Simulation summary

[r2SCAN] (001) Ca₅Pt₂ surface (C2/c, #15), half a layer of Ca termination above Ca and CaPt: tensile surface stress averaged over directions = 0.8 N/m
[r2SCAN] (112) GdZnSn₂ surface (P4/nmm, #129), Sn termination above Gd₂Zn₂Sn₂: moment within spheres of topmost atoms (Gd) = 7.15 μB
[HSE06] (010) C₁₀H₁₈N₂O₇ surface (Pc, #7), half a layer of H termination above HO (out of CHO), H (out of CH), CH, CH (out of CH₂), C (out of CH₃), H, O, C (out of CON), ON (out of CON), 3 H (out of CH₃), H (out of CH₂), C (out of CH), C (out of CHO), H, half a layer of H and H, from the bulk band edges: electron affinity = 0.9 eV
[r2SCAN+rVV10] In2Se5 (Cc): formation energy = -0.5 eV per atom
[r2SCAN] (001) YAl₇N₈ surface (Cm, #8), Al₂N termination above N, from the bulk band edges: electron affinity = 2.4 eV
[HSE06] wurtzite gallium mononitride, Sn-on-Ga substitution neighboring a B-on-Ga substitution (Sn_Ga–B_Ga) (remark: shallow levels aren't counted): only stable charge = 1 e
[r2SCAN+rVV10] Mn3SbTe3 (P63/m), (11-20) surface, ending in Mn (out of MnTe) over Te (out of MnTe), Te (out of MnTe), Te, Mn (out of MnTe) and Mn and, on the other side, ending in Te (out of MnTe) over Mn (out of MnTe), Mn (out of MnTe), Te, Te (out of MnTe) and Mn: mean surface energy = 0.48 J/m², mean tensile surface stress averaged over directions = 0.3 N/m
[HSE06] (100) Ge₄SiS₆ surface (Cc, #9), GeS termination above S, from the bulk band edges: ionization potential = 5.9 eV
[r2SCAN] Fe3Al (Fm-3m), (110) surface, ending in Fe3Al over Fe3Al: surface energy = 2.1 J/m²
[r2SCAN with HSE06 band edges] LiCa₇Ge₃H₃ (Pnma, #62), B-on-Ge substitution (B_Ge), 4c position, (x, y, z) = (0.39, 0.25, 0.42): emission width at 300 K (hole capture at charge -1) = 0.25 eV
[r2SCAN] Fe₇Ni (Im-3m, #229), neutral Ni vacancy defect (Vac_Ni), μ_Ni at the Ni-rich limit: unrelaxed formation energy = 2.75 eV, change of net moment = -1.4 μB
[r2SCAN+rVV10 with HSE06 band edges] 3R-WSe2 (R3m), interstitial H: emission width at 300 K (hole capture at charge 0) = 0.17 eV